* (0001) surface of 4H-SiC with every top-layer Si capped by a single H, recoil ejection of C from the surface, kick 50° from the outward normal at a random open azimuth to the C atom with 4 C-Si bonds to the surface, 2.10 Å below the highest atom, 0.98 nm² cell at 0 K, single trajectory after a 21.06 eV recoil: r²SCAN molecular dynamics instantaneous Ek of C in the surface-normal direction at 4.67 fs 6.37 eV, instantaneous Ek of C in the surface-normal direction at 10.02 fs 4.89 eV, instantaneous Ek of C in the surface-normal direction at 16.2 fs 4.37 eV, instantaneous Ek of C in the surface-normal direction at 22.5 fs 3.56 eV, instantaneous Ek of C in the surface-normal direction at 28.93 fs 2.72 eV, instantaneous Ek of C in the surface-normal direction at 37.51 fs 1.91 eV